Computed values

L12 TaCo3 (Pm-3m) (-3% biaxial strain in the (111) plane) was studied in DFT (PBE), where its density of states within about 0.2 eV of the Fermi level equals 0.851 states/eV per atom and its mean Fermi velocity equals 2.794 10⁵ m/s.